Computed values

Within r2SCAN+rVV10, the band of the rock of CH3 bonded to Si (the highest in wavenumber of 3 such; 2 modes per cell) at the reacting site after the step O-H* + SiMe3(OMe) → O-SiMe2(OMe)* + CH4 on α-cristobalite SiO₂(101) surface with 4.9 single silanol groups per nm² (computational cell 1.6 nm² in area) (remark: the product may have lower forms) is found to have a share of the named motion in the band of 64 %.